[DFT-r2SCAN] K2ZrWO6 (No. 123), +3% shear strain between [110] and [001]: density of states within about 0.2 eV of the Fermi energy = 0.088 states/eV per atom, total energy per atom referenced to zero strain = 3.031 meV atom⁻¹, shearing stress = 2.423 GPa
[rev-vdW-DF2] Bi2SbGaTe6 (No. 8), -1.5% biaxial strain in the (100) plane (remark: doubtful): density of states within about 0.2 eV of the Fermi energy = 0.186 states/eV per atom
[AM05] IrCu3 (No. 65), at 8 GPa: density of states within about 0.2 eV of the Fermi energy = 0.540 states/eV per atom, average vF = 5.145 10⁵ m/s
[DFT-PBEsol] Pt3Pd3GeSi2 (No. 38), +1.2% biaxial strain in the (001) plane: density of states within about 0.2 eV of the Fermi energy = 0.199 states/eV per atom, total energy per atom referenced to zero strain = 1.381 meV atom⁻¹, mean in-plane stress σ∥ (positive = tensile) = 1.445 GPa
[DFT-PBEsol] cubic perovskite CaMoO3, at 6 GPa: density of states within about 0.2 eV of the Fermi energy = 0.334 states/eV per atom
[DFT-r2SCAN] BaSnO2Se (P4/mmm) (remark: doubtful): density of states within about 0.2 eV of the Fermi energy = 0.102 states/eV per atom
[DFT-PBEsol] Ti2CuAl (No. 65): density of states within about 0.2 eV of the Fermi energy = 1.043 states/eV per atom, average vF = 3.021 10⁵ m/s
[DFT (LDA)] tetragonal FeTe (No. 129): density of states within about 0.2 eV of the Fermi energy = 1.059 states/eV per atom, average vF = 2.454 10⁵ m/s, spin polarization ratio near the Fermi energy = -42.29 %, maximum spin magnetic moment on a single atom = 1.377 μB, Voigt-Reuss-Hill Poisson ratio ν_VRH = 0.313 [measured: ordered moment = 2.3 μB (for Fe, approximate)]
[DFT-r2SCAN] TaNb2C3 (Immm): density of states within about 0.2 eV of the Fermi energy = 0.319 states/eV per atom
[DFT-PBEsol] Zr2InBiTe2 (No. 115) (remark: doubtful): density of states within about 0.2 eV of the Fermi energy = 0.242 states/eV per atom
[revTPSS] TiTaSiGe (No. 47): density of states within about 0.2 eV of the Fermi energy = 0.509 states/eV per atom
[LAK] MgYAuCd (No. 216): density of states within about 0.2 eV of the Fermi energy = 0.453 states/eV per atom, average vF = 6.765 10⁵ m/s
[DFT-r2SCAN] WReS4, sheet: density of states within about 0.2 eV of the Fermi energy = 0.549 states/eV per atom
[DFT-PBEsol] B2 NiAl, -1.5% biaxial strain in the (001) plane: density of states within about 0.2 eV of the Fermi energy = 0.410 states/eV per atom, average vF = 7.364 10⁵ m/s, mean in-plane stress σ∥ (positive = tensile) = -1.841 GPa
[DFT-PBE] TaNbN (No. 8): density of states within about 0.2 eV of the Fermi energy = 0.383 states/eV per atom
[DFT-PBE] GaAl (No. 166), -1.5% biaxial strain in the (10-10) plane: density of states within about 0.2 eV of the Fermi energy = 0.411 states/eV per atom, mean in-plane stress σ∥ (positive = tensile) = -1.035 GPa